Computed values

Q: What does PBEsol give for TiCoCuAl [P4mm]?
A: The volume is 12.7 Å³ per atom.

Q: What does PBEsol give for LaScAlGaO6 [R3]?
A: The volume is 10.8 Å³ per atom.